{"formula": "SnHfTe₄", "case": "ultrathin sheet", "xc": "HSEsol", "calculated Eg [eV]": 0.0}
{"formula": "orthorhombic SiGe", "sg": "Imm2", "xc": "GGA-PBEsol", "orientationally averaged effective hole mass (harmonic average) [m_e]": 0.148}
{"formula": "orthorhombic SnHfSrBaO₆", "sg": "Pmmm", "xc": "TPSS", "calculated Eg [eV]": 3.3}
{"formula": "MgCdHfGeO6", "sg": "R3", "xc": "SevenNet-0 (machine-learned potential)", "modulus of rigidity (Hill average) [GPa]": 79.11, "E_Hill [GPa]": 205.4, "elastic stiffness constant C11 [GPa]": 294.8, "elastic stiffness constant C12 [GPa]": 126.8, "elastic stiffness constant C13 [GPa]": 111.1, "elastic stiffness constant C33 [GPa]": 246.7}